According to PET-OMat-S (machine-learned potential), AlGaInN$_3$ (space group No. 156) ((11$\bar{2}$0)-plane biaxial strain: +1.5%) has a volume of 10.6 Å³/atom.